## gas-phase dissociative ionization e⁻ + Ta(NtBu)(NMe2) → Ta(NMe2) + NtBu⁺ (rearranged) + 2 e⁻
r2SCAN-D4//ωB97X-D3(BJ) results
remark: not checked against measurements
minimum energy thermochemically required for the reaction at 0 K: 11.66 eV